Calculated properties

rVV10 gives hexagonal HfTi₃AlN₃ (P6̄m2) a calculated bandgap energy of 0.00 eV.

r2SCAN meta-GGA predicts that Al3V3N8 (Pm) (+1.5% biaxial strain in the (100) plane) has a calculated bandgap energy of 0.57 eV.